We ran hybrid DFT (HSE06) on Zn5Mn2Sb [I4mm] (remark: not the ground state) and found that its net magnetic moment μ is 0.00 μ_B/atom. We ran hybrid DFT (HSE06) on NaMnSi2O6 [C2/c] (spins ferromagnetic) and found that its net magnetic moment μ is 0.40 μ_B/atom. When rhombohedral AlCo4Hf3 [R-3m, no. 166] is calculated with DFT (r2SCAN), the net magnetic moment μ is 0.38 μ_B/atom. We ran DFT-PBEsol on Cu3Fe2Co [Pm] and found that its net magnetic moment μ is 1.08 μ_B/atom. We ran DFT-PBEsol on MnZn2 [Pmn21] and found that its net magnetic moment μ is 0.00 μ_B/atom. We ran r2SCAN+rVV10 on ilmenite-type manganese metagermanate (-0.5% biaxial strain in the (0001) plane) and found that its net magnetic moment μ is 0.00 μ_B/atom. When rhombohedral rhenium(VI) fluoride (ReF6) [R-3, no. 148] is calculated with DFT (LDA), the net magnetic moment μ is 0.14 μ_B/atom. When tetragonal GdPRh [I41md, no. 109] is calculated with DFT-PBEsol, the net magnetic moment μ is 2.34 μ_B/atom. When orthorhombic CoIr2Y2 [Immm, no. 71] (at 10 GPa) is calculated with DFT-PBEsol, the net magnetic moment μ is 0.19 μ_B/atom. When tetragonal Co2Fe5Pd [I-4m2, no. 119] (+0.5% biaxial strain in the (001) plane) is calculated with DFT-PBEsol, the net magnetic moment μ is 2.10 μ_B/atom. When tetragonal CuEuFS [P4/nmm, no. 129] is calculated with DFT (r2SCAN), the net magnetic moment μ is 1.75 μ_B/atom. We ran DFT (LDA) on gamma′-Co3Ti (+1.5% uniaxial strain along [111], other dimensions held) and found that its net magnetic moment μ is 0.01 μ_B/atom. When trigonal Mn2SeTe [P3m1, no. 156] (on the lattice of Cd2SeTe) is calculated with WC, the net magnetic moment μ is 2.50 μ_B/atom. When hexagonal chromium titanium aluminium carbide (TiCr2AlC2) [P63/mmc, no. 194] (at 20 GPa) is calculated with OFR2, the net magnetic moment μ is 0.19 μ_B/atom. We ran hybrid DFT (HSE06) on Ti2PtAl3 [P63/mmc] (remark: doubtful) and found that its net magnetic moment μ is 0.39 μ_B/atom. When monoclinic strontium iron niobate (Sr2FeNbO6) [C2/m, no. 12] is calculated with PBEsol+SOC (remark: not the ground state), the net magnetic moment μ is 0.48 μ_B/atom. When Cr5Rh [P4/mmm] is calculated with MS2 (remark: doubtful), the net magnetic moment μ is 0.54 μ_B/atom. When stannite CuInMn2Se4 (+1% uniaxial strain along [110], other dimensions held) is calculated with DFT-PBEsol, the net magnetic moment μ is 0.00 μ_B/atom. When orthorhombic Co5Ni [Cmmm, no. 65] is calculated with HSEsol, the net magnetic moment μ is 1.72 μ_B/atom. When Fe5Si [P-3m1] (+1% biaxial strain in the (0001) plane, other dimensions held) is calculated with r2SCAN+rVV10, the net magnetic moment μ is 2.10 μ_B/atom. When MnPd5Si [P4/mmm] (+1.2% biaxial strain in the (001) plane) is calculated with TPSS, the net magnetic moment μ is 0.59 μ_B/atom. When MnCo2PdNi4 [P-4m2] is calculated with DFT (r2SCAN) (remark: doubtful: the cell isn't fully relaxed), the net magnetic moment μ is 1.32 μ_B/atom. When tetragonal Al2FeMgRh4 [P4/mmm, no. 123] is calculated with r2SCAN+rVV10, the net magnetic moment μ is 0.56 μ_B/atom. When cubic Ag3NaTe4V [P-43m, no. 215] is calculated with sX-LDA, the net magnetic moment μ is 0.11 μ_B/atom. We ran PBEsol+SOC on trigonal BaFeO6Rh [P312, no. 149] (remark: doubtful) and found that its net magnetic moment μ is 0.12 μ_B/atom. We ran DFT-PBEsol on triclinic MnPd4 [P-1, no. 2] and found that its net magnetic moment μ is 0.00 μ_B/atom. When vacancy-ordered double perovskite dipotassium hexabromoosmate (+1% uniaxial strain along [111]) is calculated with DFT (r2SCAN), the net magnetic moment μ is 0.22 μ_B/atom. When RbTmSe2 [R-3m] is calculated with PBEsol+SOC, the net magnetic moment μ is 0.42 μ_B/atom. When triclinic FeNi2Pt3 [P-1, no. 2] (C2/m order) is calculated with DFT (LDA), the net magnetic moment μ is 0.87 μ_B/atom. When tetragonal Fe5Nb4Zr [P4/mmm, no. 123] (at 6 GPa) is calculated with optB88-vdW, the net magnetic moment μ is 0.39 μ_B/atom. We ran DFT (r2SCAN) on Cs2LiVI6 [P-3m1] (+3% uniaxial strain along [0001]) and found that its net magnetic moment μ is 0.20 μ_B/atom. We ran SOGGA on rhombohedral AlCrGaInO6 [R3, no. 146] (spins up-up-down) and found that its net magnetic moment μ is 0.10 μ_B/atom.